{"compound": "VMn2O4", "space_group": "P41", "method": "r2SCAN+U", "volume [Å³ per atom]": 11}